Within RPBE on rescaled r²SCAN geometries, a free-standing (111) nanofilm (thickness 0.23 nm) of tetragonal Al1 Ti1 (P4/mmm, No. 123) (1 monolayer, Miller indices based on the 4-atom cell) (remark: this method missed its lab check on elements' work functions) is found to have a work function of 4.28 eV.
Within harmonic transition-state theory on RPBE//rev-vdW-DF2, RuH$_{2}$(PF$_{3}$)$_{4}$* dissociation into RuH$_{2}$(PF$_{3}$)$_{3}$* and PF$_{3}$* on Ru(0001) with 5.7 preadsorbed CO per nm² (cell cross-section 1.59 nm^2) (remark: it may split as it lands; further bonds break past the saddle; the reactant is unbound in this method, so this means little) is found to have a log10 of the forward rate constant in s⁻¹ (200 °C) of 13.0, a log10 of the forward rate constant in s⁻¹ (300 °C) of 12.9 and a log10 of the forward rate constant in s⁻¹ (400 °C) of 12.9.
Within r²SCAN+rVV10, initially bare W(110), after adsorbing 7.1 Cl per nm² (0.85 nm² cell) is found to have a number of broken back bonds in the cell of 0.0.
Sn on Ga's site next to a vacancy of O in InGaZnO4 (P2/m) (with its cations ordered, on the O site with 2 Ga + 2 Zn neighbours at a mean 1.99 Å, net spin 0 μB at charge +3 and 1 μB at charge +2, in a metastable form at charge +3) was studied in HISS (remark: one charge is never the lowest (negative U); the pair isn't bound at some charges; such values missed their lab check), where its relaxation energy (charge +3, from the geometry of charge +2) equals 1.46 eV, its Huang Rhys factor (charge +3, from the geometry of charge +2) equals 71, its effective phonon energy (charge +3, along the +3/+2 configuration coordinate) equals 18 meV, its relaxation energy (charge +2, from the geometry of charge +3) equals 1.66 eV, its Huang Rhys factor (charge +2, from the geometry of charge +3) equals 65 and its effective phonon energy (charge +2, along the +3/+2 configuration coordinate) equals 23 meV.
the gas-phase dissociative electron attachment e⁻ + SiH3SiH → Si(SiH3) + H⁻ was studied in PBE0-D3(BJ)//ωB97X-D3(BJ) (remark: not checked against measurements), where its thermochemical threshold energy at 0 K equals 2.46 eV.
Within r²SCAN+rVV10, the reaction O-H* + Si(NCO)4 → O-Si(NCO)3* + HNCO on amorphous SiO$_{2}$ with 4.1 OH per 100 Å² of surface (simulation cell cross-section 1.45 nm²) (remark: one patch of a glass that a learned potential made; the slab has a lower form) is found to have a lower bound on the transition state's imaginary frequency of 421 cm-1 and a zero-point correction to the transition-state energy (relative to the separated reactants) of -0.09 eV.
A surface Mo atom (bonded to 10 Mo, and to B of the adsorbate; level with the adsorbate-free surface's top heavy atom) beside the adsorbed product of the step BCl3 → BCl2* + Cl* on Mo(110) (clean surface) (adsorbate coverage of 0.89 per nm²) was studied in PBEsol ΔSCF on r²SCAN+rVV10 geometries (remark: its lab check passed, but had no case like this; the product may have lower forms), where its core-level Mo 3d5/2 binding energy (from the Fermi level, calibrated to one measured line) equals 227.52 eV and its core-level Mo 3d5/2 binding-energy shift (relative to the substrate's own line) equals -0.38 eV.
Within r²SCAN+rVV10, a freestanding HfO$_{2}$ membrane with (112) faces and 8 cation layers, derived from the tetragonal P42/nmc polymorph (clean surfaces, biaxial strain ε = +1.5%, indices of the 3.6 × 3.6 × 5.2 Å bulk cell) (remark: not checked against measurements) is found to have an energy of the equally strained crystal that it was cut from relative to the bulk monoclinic (P21/c) phase without strain of 141.5 meV per cation.